HSE06 on r2SCAN+rVV10 geometries run on Si-doped layered hexagonal AlN with charge-compensating cation vacancies (Si on 6.25%, vacancies on 2.08% of cation sites), layers held flat, stress-free, one quasi-random Al44Si3N48 cell (remark: not checked against measurements) finished: highest filled level relative to the wurtzite phase's (aligned at the anions) = -0.25 eV, lowest empty level relative to the wurtzite phase's (aligned at the anions) = 0.26 eV
HSE06 on r2SCAN+rVV10 geometries run on indium-doped GaN, rocksalt phase, doping level 33.3% of cation sites, stress-free, one quasi-random Ga32In16N48 cell (remark: not checked against measurements) finished: highest filled level relative to the wurtzite phase's (aligned at the anions) = 0.19 eV, lowest empty level relative to the wurtzite phase's (aligned at the anions) = 0.17 eV
HSE06 on r2SCAN+rVV10 geometries run on zinc blende AlN co-doped with 4.17% Zn and 2.08% V on the cation sites, stress-free, one quasi-random Al45Zn2VN48 cell (remark: not checked against measurements) finished: highest filled level relative to the wurtzite phase's (aligned at the anions) = 0.77 eV, lowest empty level relative to the wurtzite phase's (aligned at the anions) = -0.08 eV
HSE06 on r2SCAN+rVV10 geometries run on rock salt GaN with Ca on 12.5% of the cation sites and compensating vacancies on 4.17% of the N sites, stress-free, one quasi-random Ga42Ca6N46 cell (remark: not checked against measurements) finished: highest filled level relative to the wurtzite phase's (aligned at the anions) = 0.09 eV, lowest empty level relative to the wurtzite phase's (aligned at the anions) = 1.01 eV
HSE06 on r2SCAN+rVV10 geometries run on rock salt AlN with Ge on 18.8% of the cation sites and compensating vacancies on 6.25% of the cation sites, stress-free, one quasi-random Al36Ge9N48 cell (remark: not checked against measurements) finished: highest filled level relative to the wurtzite phase's (aligned at the anions) = -0.37 eV, lowest empty level relative to the wurtzite phase's (aligned at the anions) = -0.38 eV
HSE06 on r2SCAN+rVV10 geometries run on sphalerite-type Al0.67Sc0.33N with Lu occupying 2.08% of the cation sublattice, stress-free, one quasi-random Al31Sc16LuN48 cell (remark: not checked against measurements) finished: highest filled level relative to the wurtzite phase's (aligned at the anions) = -0.13 eV, lowest empty level relative to the wurtzite phase's (aligned at the anions) = -0.75 eV
HSE06 on r2SCAN+rVV10 geometries run on sphalerite-type Al0.75Sc0.25N with Ga occupying 16.7% of the cation sublattice, stress-free, one quasi-random Al28Sc12Ga8N48 cell (remark: not checked against measurements) finished: highest filled level relative to the wurtzite phase's (aligned at the anions) = -0.19 eV, lowest empty level relative to the wurtzite phase's (aligned at the anions) = -0.79 eV
HSE06 on r2SCAN+rVV10 geometries run on vacancy-compensated Zn-substituted B1-AlN (dopant cation fraction 18.8%, 6.25% of N sites empty), stress-free, one quasi-random Al39Zn9N45 cell (remark: not checked against measurements) finished: highest filled level relative to the wurtzite phase's (aligned at the anions) = 0.47 eV, lowest empty level relative to the wurtzite phase's (aligned at the anions) = 1.20 eV
HSE06 on r2SCAN+rVV10 geometries run on layered hexagonal (held flat) ZnO with Mg on 25% of the cation sites, with the dopants confined to every second basal plane, stress-free, Zn36Mg12O48 cell (remark: not checked against measurements) finished: highest filled level relative to the wurtzite phase's (aligned at the anions) = 0.26 eV, lowest empty level relative to the wurtzite phase's (aligned at the anions) = 0.07 eV
HSE06 on r2SCAN+rVV10 geometries run on zinc blende GaN co-doped with 8.33% Mg and 8.33% Hf on the cation sites, stress-free, one quasi-random Ga40Mg4Hf4N48 cell (remark: not checked against measurements) finished: highest filled level relative to the wurtzite phase's (aligned at the anions) = 0.05 eV, lowest empty level relative to the wurtzite phase's (aligned at the anions) = -0.16 eV
HSE06 on r2SCAN+rVV10 geometries run on sphalerite-type Al0.67Sc0.33N with La occupying 2.08% of the cation sublattice, stress-free, one quasi-random Al31Sc16LaN48 cell (remark: not checked against measurements) finished: highest filled level relative to the wurtzite phase's (aligned at the anions) = 0.31 eV, lowest empty level relative to the wurtzite phase's (aligned at the anions) = -0.54 eV
HSE06 on r2SCAN+rVV10 geometries run on gadolinium-doped AlN, rocksalt phase, doping level 8.33% of cation sites, stress-free, one quasi-random Al44Gd4N48 cell (remark: not checked against measurements; 4f levels left out) finished: highest filled level relative to the wurtzite phase's (aligned at the anions) = 0.67 eV, lowest empty level relative to the wurtzite phase's (aligned at the anions) = -0.32 eV
HSE06 on r2SCAN+rVV10 geometries run on sphalerite-type Al0.75Sc0.25N with 12.5% Ca occupancy of the cation sites and a compensating vacancy fraction of 4.17% on the N sites, stress-free, one quasi-random Al30Sc12Ca6N46 cell (remark: not checked against measurements) finished: highest filled level relative to the wurtzite phase's (aligned at the anions) = -0.11 eV, lowest empty level relative to the wurtzite phase's (aligned at the anions) = 0.25 eV
HSE06 on r2SCAN+rVV10 geometries run on h-BN-like Al0.83Sc0.17N with 8.33% La substitution on the cation sublattice, layers constrained to be planar, stress-free, one quasi-random Al36Sc8La4N48 cell (remark: not checked against measurements) finished: highest filled level relative to the wurtzite phase's (aligned at the anions) = 0.66 eV, lowest empty level relative to the wurtzite phase's (aligned at the anions) = -0.39 eV
HSE06 on r2SCAN+rVV10 geometries run on h-BN-like GaN with 41.7% Gd substitution on the cation sublattice, layers constrained to be planar, stress-free, one quasi-random Ga28Gd20N48 cell (remark: not checked against measurements; 4f levels left out) finished: highest filled level relative to the wurtzite phase's (aligned at the anions) = 0.54 eV, lowest empty level relative to the wurtzite phase's (aligned at the anions) = -0.07 eV
HSE06 on r2SCAN+rVV10 geometries run on rock salt AlN with Ca on 4.17% of the cation sites and Zr on 4.17% of the cation sites, stress-free, one quasi-random Al44Ca2Zr2N48 cell (remark: not checked against measurements) finished: highest filled level relative to the wurtzite phase's (aligned at the anions) = 0.55 eV, lowest empty level relative to the wurtzite phase's (aligned at the anions) = -0.37 eV
HSE06 on r2SCAN+rVV10 geometries run on h-BN-like GaN with 25% Lu substitution on the cation sublattice, layers constrained to be planar, stress-free, one quasi-random Ga36Lu12N48 cell (remark: not checked against measurements) finished: highest filled level relative to the wurtzite phase's (aligned at the anions) = 0.83 eV, lowest empty level relative to the wurtzite phase's (aligned at the anions) = -0.09 eV
HSE06 on r2SCAN+rVV10 geometries run on sphalerite-type GaN with Nd occupying 8.33% of the cation sublattice, stress-free, one quasi-random Ga44Nd4N48 cell (remark: not checked against measurements; 4f levels left out) finished: highest filled level relative to the wurtzite phase's (aligned at the anions) = -0.07 eV, lowest empty level relative to the wurtzite phase's (aligned at the anions) = -0.12 eV
HSE06 on r2SCAN+rVV10 geometries run on rocksalt-structured AlN with 16.7% of its cation sites taken by Mg and 8.33% by Ta, stress-free, one quasi-random Al36Mg8Ta4N48 cell (remark: not checked against measurements) finished: highest filled level relative to the wurtzite phase's (aligned at the anions) = 0.28 eV, lowest empty level relative to the wurtzite phase's (aligned at the anions) = -0.66 eV
HSE06 on r2SCAN+rVV10 geometries run on zinc blende GaN with Y on 4.17% of the cation sites, stress-free, one quasi-random Ga46Y2N48 cell (remark: not checked against measurements) finished: highest filled level relative to the wurtzite phase's (aligned at the anions) = 0.01 eV, lowest empty level relative to the wurtzite phase's (aligned at the anions) = -0.18 eV
HSE06 on r2SCAN+rVV10 geometries run on cubic (zinc blende) Al0.67Sc0.33N with 4.17% cation substitution by Ca and 4.17% anion substitution by O, stress-free, one quasi-random Al30Sc16Ca2N46O2 cell (remark: not checked against measurements) finished: highest filled level relative to the wurtzite phase's (aligned at the anions) = -0.03 eV, lowest empty level relative to the wurtzite phase's (aligned at the anions) = -0.59 eV
HSE06 on r2SCAN+rVV10 geometries run on indium-doped AlN, rocksalt phase, doping level 25% of cation sites, stress-free, one quasi-random Al36In12N48 cell (remark: not checked against measurements) finished: highest filled level relative to the wurtzite phase's (aligned at the anions) = 0.48 eV, lowest empty level relative to the wurtzite phase's (aligned at the anions) = 1.26 eV
HSE06 on r2SCAN+rVV10 geometries run on zinc blende AlN co-doped with 25% Mg and 25% Hf on the cation sites, stress-free, one quasi-random Al24Mg12Hf12N48 cell (remark: not checked against measurements) finished: highest filled level relative to the wurtzite phase's (aligned at the anions) = -0.23 eV, lowest empty level relative to the wurtzite phase's (aligned at the anions) = -0.82 eV
HSE06 on r2SCAN+rVV10 geometries run on zinc blende GaN, stress-free (remark: not checked against measurements) finished: highest filled level relative to the wurtzite phase's (aligned at the anions) = 0.01 eV, lowest empty level relative to the wurtzite phase's (aligned at the anions) = -0.19 eV